Simulation summary

According to DFT (r2SCAN), cubic perovskite CsCdF₃ has a volume of 18.1 Å³ per atom.